Calculated properties

calcium molybdate (Ia-3d)
functional: r2SCAN+U
net magnetic moment μ: 0.00 μB/atom

Cs2SiAsP (C2/m)
functional: r2SCAN+rVV10
net magnetic moment μ: 0.00 μB/atom

Zn8Al7GeSiP7S8 (Cm)
functional: r2SCANh
net magnetic moment μ: 0.00 μB/atom

Ti9C6Bi2 (P-31m)
functional: DFT-r2SCAN
net magnetic moment μ: 0.00 μB/atom

NdMoN3 (R3c)
functional: DFT-r2SCAN
remark: 4f moments left out
net magnetic moment μ: 0.00 μB/atom

CrTa2Re2O15 (P-1)
functional: r2SCAN+rVV10
net magnetic moment μ: 0.00 μB/atom

Re2Pt2N (P63/mmc)
functional: DFT-r2SCAN
net magnetic moment μ: 0.00 μB/atom

Gd7HfV7SiO32 (I222)
functional: DFT-HSE06
remark: the magnetic order is undecided
net magnetic moment μ: 0.15 μB/atom

TiO(NO3)2 (P31)
functional: r2SCAN+U+rVV10
net magnetic moment μ: 0.00 μB/atom

Cs2PrTe2I (P-3m1)
functional: r2SCAN+rVV10
remark: 4f moments left out
net magnetic moment μ: 0.00 μB/atom

ZrAgZn (P63/mmc)
functional: DFT-r2SCAN
net magnetic moment μ: 0.00 μB/atom

ZnPdO3 (R-3)
functional: DFT-HSE06
net magnetic moment μ: 0.00 μB/atom

Ni3B4 (Immm)
functional: DFT-PBEsol
net magnetic moment μ: 0.00 μB/atom

PdPt17S36 (P2/m)
functional: HSE06+D3
net magnetic moment μ: 0.00 μB/atom

HfTi3Si4 (Pm)
functional: DFT-r2SCAN
net magnetic moment μ: 0.00 μB/atom

NdRuHgSi (P4/nmm)
functional: DFT-r2SCAN
remark: 4f moments left out
net magnetic moment μ: 0.00 μB/atom

Cs3Pd4Sn2 (P-6)
functional: r2SCAN+rVV10
net magnetic moment μ: 0.00 μB/atom

Be3Se2S (Cmc21)
functional: r2SCAN+rVV10
net magnetic moment μ: 0.00 μB/atom

molybdenum diboride (P63/mmc)
functional: DFT-r2SCAN
net magnetic moment μ: 0.00 μB/atom

Ca5Ga6O14 (Cc)
functional: DFT-r2SCAN
net magnetic moment μ: 0.00 μB/atom

Ni2PdIrO8 (Cmm2)
functional: DFT-r2SCAN
net magnetic moment μ: 0.21 μB/atom

Ag2Bi2SeS3 (Imm2)
functional: r2SCAN+rVV10
net magnetic moment μ: 0.00 μB/atom

Ga3AlTa2Sb2O16 (P2)
functional: DFT-r2SCAN
net magnetic moment μ: 0.00 μB/atom

Y2Ta2WGe4 (P21/c)
functional: DFT-r2SCAN
net magnetic moment μ: 0.00 μB/atom

Lu2Co(SeO4)2(TeO3)2 (P-1)
functional: r2SCAN+U
remark: the magnetic order is undecided
net magnetic moment μ: 0.14 μB/atom

Ba2CeNbN4 (P4/nmm)
functional: DFT-r2SCAN
net magnetic moment μ: 0.00 μB/atom

CuAl2SiO6 (P1)
functional: r2SCAN+U
remark: the magnetic order is undecided
net magnetic moment μ: 0.10 μB/atom

cobalt oxyfluoride (Pmn21)
functional: r2SCAN+U
net magnetic moment μ: 0.00 μB/atom

half-Heusler ZrCoBi
functional: DFT-r2SCAN
net magnetic moment μ: 0.00 μB/atom

V5Pt46Au12 (C2/m)
functional: DFT (LDA)
net magnetic moment μ: 0.00 μB/atom

Ba4AuAsS3 (P63/mmc)
functional: DFT-r2SCAN
net magnetic moment μ: 0.00 μB/atom

Cs4GeTe4 (P-43n)
functional: r2SCAN+rVV10
net magnetic moment μ: 0.00 μB/atom